Calculated properties

| Formula | Symmetry | Case | Method | Remark | Result |
|---|---|---|---|---|---|
| HfZrCrN₃ | P3m1, no. 156 | - | MACE-MPA-0 (machine-learned potential) | - | VRH shear modulus G 112.1 GPa; modulus of elasticity (Hill average) 289.6 GPa; elastic tensor component C11 396.8 GPa; elastic tensor component C12 164.1 GPa; elastic tensor component C13 152.6 GPa; elastic tensor component C33 354.4 GPa |
| NbMoN₂ | P6̄, no. 174 | - | PET-OMat-S (machine-learned potential) | - | incompressibility 296 GPa |
| Al₄NAs₃ | Cmmm, no. 65 | - | GGA-PBE | - | E_form -0.14 eV atom⁻¹ |
| Ga₂TeSe | P3̄m1, no. 164 | -0.75% [11̄00] uniaxial strain | MACE-MPA-0+D3(BJ) (machine-learned potential) | - | average volume per atom 26.9 Å^3/atom |
| PbGe₃Si₂N₈ | Pm, no. 6 | uniaxially strained by -3.6% along [010], zero transverse strain | PBE0@PBE | - | calculated direct band gap 3.044 eV |
| Cs₂Li₂SiO₄ | P1̄, no. 2 | under biaxial strain of -1.2% in the (100) plane | GGA-PBE | - | distance from oxygen to the furthest atom in its first coordination sphere 1.688 angstrom; relative change in the (100) interplanar spacing 0.739 % |
| Ti5C2N3 | C2/m | - | GGA-PBEsol | - | E_form -1.58 eV atom⁻¹ |
| Ta3NbAl4 | I4/mmm | - | GGA-PBEsol | - | E_form -0.23 eV atom⁻¹ |
| Ba₂Ag₂CTe | P6̄m2, no. 187 | - | LAK | doubtful: it includes the strain energy of another functional's geometry | E_form 0.03 eV atom⁻¹ |
| InAl₃O₆ | Cm, no. 8 | - | GGA-PBE | - | direction-averaged hole mass m_h (harmonic mean) 3.040 mₑ |
| Sn5Ge11 | Pm | +1.6% biaxial strain in the (001) plane | GGA-PBEsol | - | average volume per atom 27.1 Å^3/atom |
| In₄PN₃ | P4̄3m, no. 215 | - | PBE+D3 | - | incompressibility 96 GPa |
| ZrTiGe₂ | P6̄m2, no. 187 | relaxed from P3m1 | DFT-LDA | - | density of states within about 0.2 eV of the Fermi energy 0.213 states/eV per atom; total-energy difference E − E_P6̄m2 0.40 meV per atom |
| TaW₃Si₈ | Pmmm, no. 47 | under biaxial strain of +1% in the (001) plane | GGA-PBEsol | - | density of states within about 0.4 eV of the Fermi energy 0.211 states/eV per atom; E_strained − E_unstrained 3.978 meV per atom; mean in-plane stress σ_∥ (positive = tensile) 4.576 GPa |
| NbWVS₆ | - | ultrathin sheet | r2SCAN meta-GGA | - | density of states within about 0.2 eV of the Fermi energy 0.347 states/eV per atom |
| Sn₅CdO₆ | Pm, no. 6 | using the Sn₅ZnO₆ cell parameters | DFT-LDA | - | density of states within about 0.4 eV of the Fermi energy 0.105 states/eV per atom |
| Pb₃CdSe₄ | C2/m, no. 12 | under biaxial strain of +3% in the (100) plane | GGA-PBE | - | conduction-band effective mass 0.21 mₑ |
| LuYO₃ | P3m1, no. 156 | - | revPBE | - | direction-averaged hole mass m_h (harmonic mean) 0.926 mₑ |
| MgSc₄CdAl₂ | R3̄m, no. 166 | under biaxial strain of -2% in the (101̄0) plane | DFT-LDA | - | density of states within about 0.2 eV of the Fermi energy 0.719 states/eV per atom; E_strained − E_unstrained 8.432 meV per atom; mean in-plane stress σ_∥ (positive = tensile) -3.535 GPa |
| Sc2InAlGaN5 | Cm | +3% biaxial strain in the (001) plane | SevenNet-0 (machine-learned potential) | - | average volume per atom 11.4 Å^3/atom |
| Li₂TaSbO₆ | R3, no. 146 | - | vdW-DF | - | calculated band gap 3.08 eV |
| BaSr₂Sn₃O₉ | P4/mmm, no. 123 | +1.6% biaxial (001) strain at constant perpendicular cell length | r2SCAN meta-GGA | - | calculated band gap 1.55 eV |
| RhCu₅Al₂ | R3̄m, no. 166 | - | PET-OMAD-S (machine-learned potential) | without LO-TO splitting | highest Γ-point phonon frequency 306 cm^-1 |
| LiAuTaCl₆ | R3, no. 146 | under 1 GPa | DFT-LDA | - | average volume per atom 20.2 Å^3/atom |